{"formula": "C₂₄H₄₀CoN₂Si₂", "sg": "P1̄", "xc": "r²SCAN+rVV10", "formation energy per atom [eV per atom]": -0.1}
{"formula": "Rb6U2Mo4O21", "sg": "P-1", "xc": "DFT (r2SCAN)", "formation energy per atom [eV per atom]": -2.5}
{"formula": "Ag₂B₂SeS₃", "sg": "C2", "xc": "DFT (r2SCAN)", "hole effective mass mh* at 23° from the (100) normal [mₑ]": 0.86, "hole effective mass along [010] [mₑ]": 1.1, "hole band mass in a direction inclined at 23° to [001] [mₑ]": 1.5}
{"formula": "C₁₁H₉BrN₂O₂", "sg": "P1̄", "xc": "hybrid DFT (HSE06)", "calculated minimum vertical gap between the valence and conduction bands [eV]": 3.93, "calculated band gap including spin-orbit coupling [eV]": 3.89}